{"formula": "monoclinic C6Nb3V2W", "sg": "Pm", "xc": "rVV10", "density of states within about 0.4 eV of the Fermi energy [states/eV per atom]": 0.461}
{"formula": "rhombohedral niobium gallium carbide (Nb2GaC)", "sg": "R-3m", "case": "Cd on the Ga site (CdGa), 1 out of 7", "xc": "DFT (PBEsol)", "density of states within about 0.4 eV of the Fermi energy [states/eV per atom]": 0.435}
{"formula": "hexagonal Pd2ScZn3", "sg": "P6/mmm", "case": "Au on the Zn site (AuZn), 1 out of 18", "xc": "HSE06 hybrid DFT", "density of states within about 0.4 eV of the Fermi energy [states/eV per atom]": 0.443}
{"formula": "trigonal platinum dibismuthide (PtBi2)", "sg": "P-3m1", "case": "Sb on the Bi site (SbBi), 5.56% Sb substitution", "xc": "OFR2", "density of states within about 0.4 eV of the Fermi energy [states/eV per atom]": 0.582}
{"formula": "trigonal C4Hf3Ti2W3", "sg": "P3m1", "case": "neutral W-on-Hf antisite (WHf) (site 2 of 3), calculated in a cell of 48 atoms", "xc": "HSE06 hybrid DFT", "remark": "doubtful: the cells may differ in a second way, such as a distortion that only some of them made, so their differences needn't come from the stated change", "density of states within about 0.4 eV of the Fermi energy [states/eV per atom]": 0.460}
{"formula": "tetragonal WZn3Zr4", "sg": "P4/mmm", "case": "Ag on the Zn site (AgZn) (next to 1 W, 5 Zn and 8 Zr), 1 out of 12", "xc": "HSE06 hybrid DFT", "density of states within about 0.4 eV of the Fermi energy [states/eV per atom]": 0.571}
{"formula": "tetragonal Rh5Ru4", "sg": "I4/mmm", "xc": "DFT (PBEsol)", "density of states within about 0.4 eV of the Fermi energy [states/eV per atom]": 0.995}
{"formula": "cubic CuNiP", "sg": "F-43m", "case": "Co on the Ni site (CoNi), 1 out of 8", "xc": "DFT-LDA", "density of states within about 0.4 eV of the Fermi energy [states/eV per atom]": 0.606}
{"formula": "hexagonal P4Ru6Zr", "sg": "P-6m2", "case": "neutral Ru-site vacancy (VRu) (4-fold site), calculated in a cell of 33 atoms", "xc": "r2SCAN meta-GGA", "density of states within about 0.4 eV of the Fermi energy [states/eV per atom]": 0.429}
{"formula": "rhombohedral GaS3Se4Y8", "sg": "R-3m", "case": "I on the Se site (ISe) (site 2 of 2), 6.25% I substitution", "xc": "r2SCAN+D3(BJ)", "density of states within about 0.4 eV of the Fermi energy [states/eV per atom]": 0.374}
{"formula": "rhombohedral Au2CaPd3", "sg": "R-3m", "xc": "DFT (PBEsol)", "density of states within about 0.4 eV of the Fermi energy [states/eV per atom]": 0.564, "polycrystalline shear modulus in the Voigt-Reuss-Hill approximation [GPa]": 35.18, "VRH Young's modulus [GPa]": 96.98, "elastic constant C11 [GPa]": 175.3, "elastic constant C12 [GPa]": 116.8, "elastic constant C13 [GPa]": 100.3}
{"formula": "trigonal Mo2SSe7Ti2", "sg": "P3m1", "case": "neutral Ti-site vacancy (VTi) (site 1 of 2), calculated in a cell of 36 atoms", "xc": "DFT-LDA", "remark": "doubtful: the cells may differ in a second way, such as a distortion that only some of them made, so their differences needn't come from the stated change", "density of states within about 0.4 eV of the Fermi energy [states/eV per atom]": 0.340}
{"formula": "tetragonal Al2NiRh", "sg": "P4/mmm", "case": "neutral Rh-on-Al antisite (RhAl) (site 1 of 2), calculated in a cell of 24 atoms", "xc": "r2SCAN+rVV10", "remark": "doubtful: the average over energy may be far from the value at the Fermi level itself, and can even change the other way", "density of states within about 0.4 eV of the Fermi energy [states/eV per atom]": 0.486}
{"formula": "Sr2MgIr4Sb3", "sg": "C222", "case": "Pd substituting for Ir (site 1 of 3), 1 in 12", "xc": "HSE06 hybrid DFT", "density of states within about 0.4 eV of the Fermi energy [states/eV per atom]": 0.413}
{"formula": "tetragonal Al4Au2SiY", "sg": "P4/nmm", "case": "neutral Si-on-Au antisite (SiAu) (5-fold site), calculated in a cell of 32 atoms", "xc": "HSE06 hybrid DFT", "density of states within about 0.4 eV of the Fermi energy [states/eV per atom]": 0.234}
{"formula": "Ta2WMo", "sg": "Fm-3m", "case": "neutral W vacancy, 32-atom cell", "xc": "DFT (PBEsol)", "density of states within about 0.4 eV of the Fermi energy [states/eV per atom]": 0.765}
{"formula": "trigonal HNi2", "sg": "P-3m1", "xc": "OFR2", "density of states within about 0.4 eV of the Fermi energy [states/eV per atom]": 1.384, "spin polarization near the Fermi level [%]": -20.62, "max. atomic spin moment ms [μ_B]": 0.166}
{"formula": "triclinic Hf2N3Zr2", "sg": "P-1", "case": "O on the N site (ON) (next to 2 Hf and 4 Zr), 1 out of 12", "xc": "HISS", "density of states within about 0.4 eV of the Fermi energy [states/eV per atom]": 0.307}
{"formula": "NbRhAs", "sg": "Pnma", "xc": "DFT-LDA", "density of states within about 0.4 eV of the Fermi energy [states/eV per atom]": 0.688}
{"formula": "monoclinic Se8Ti5", "sg": "C2/m", "case": "neutral Se-site vacancy (VSe) (site 1 of 3), calculated in a cell of 26 atoms", "xc": "HSE12s", "density of states within about 0.4 eV of the Fermi energy [states/eV per atom]": 0.339}
{"formula": "Pd13Sn2", "sg": "P-1", "xc": "DFT (PBEsol)", "density of states within about 0.4 eV of the Fermi energy [states/eV per atom]": 1.004, "polycrystalline shear modulus in the Voigt-Reuss-Hill approximation [GPa]": 53.69, "VRH Young's modulus [GPa]": 147.3, "isotropic Poisson ratio (VRH)": 0.372, "polycrystalline longitudinal sound velocity [km/s]": 4.715, "transverse sound velocity vt of the polycrystalline aggregate [km/s]": 2.126}
{"formula": "trigonal Cu2Mg3P4Zn2", "sg": "P-3m1", "xc": "DFT-LDA", "density of states within about 0.4 eV of the Fermi energy [states/eV per atom]": 0.076}
{"formula": "tetragonal Au2Y", "sg": "I4/mmm", "case": "In on the Au site (InAu), 1 out of 18", "xc": "r2SCAN+D3(BJ)+SOC", "density of states within about 0.4 eV of the Fermi energy [states/eV per atom]": 0.338}
{"formula": "trigonal Ge2Ir3Sc3Si", "sg": "P31m", "case": "Pt on the Ir site (PtIr), 1 out of 9", "xc": "r2SCAN+SOC", "density of states within about 0.4 eV of the Fermi energy [states/eV per atom]": 0.335}
{"formula": "orthorhombic IrLiSn4", "sg": "Fmmm", "case": "Au on the Li site (AuLi), 1 out of 4", "xc": "DFT (PBEsol)", "density of states within about 0.4 eV of the Fermi energy [states/eV per atom]": 0.270}
{"formula": "monoclinic AuPt4Zn10", "sg": "C2/m", "xc": "r2SCAN meta-GGA", "density of states within about 0.4 eV of the Fermi energy [states/eV per atom]": 0.299}
{"formula": "orthorhombic AgAu2", "sg": "Pnma", "xc": "vdW-DF-C09", "density of states within about 0.4 eV of the Fermi energy [states/eV per atom]": 0.263}
{"formula": "rhombohedral Ga4IrRu2Sr", "sg": "R-3m", "case": "neutral Ru-on-Sr antisite (RuSr), calculated in a cell of 32 atoms", "xc": "HLE17", "density of states within about 0.4 eV of the Fermi energy [states/eV per atom]": 0.605}
{"formula": "rhombohedral As4Te3", "sg": "R-3m", "case": "P on the As site (PAs) (3-fold site), 1 out of 16", "xc": "rVV10", "remark": "doubtful", "density of states within about 0.4 eV of the Fermi energy [states/eV per atom]": 0.206}
{"formula": "rhombohedral C2NbTa", "sg": "R3m", "case": "O on the C site (OC) (site 2 of 8), 12.5% O substitution", "xc": "r2SCAN meta-GGA", "density of states within about 0.4 eV of the Fermi energy [states/eV per atom]": 0.346}
{"formula": "tetragonal AsIr4La2P3", "sg": "P-4m2", "xc": "r2SCAN meta-GGA", "density of states within about 0.4 eV of the Fermi energy [states/eV per atom]": 0.433}
{"formula": "trigonal In5PdY3", "sg": "P31m", "case": "neutral In-site vacancy (VIn) (12-fold site), calculated in a cell of 27 atoms", "xc": "mBEEF", "density of states within about 0.4 eV of the Fermi energy [states/eV per atom]": 0.380}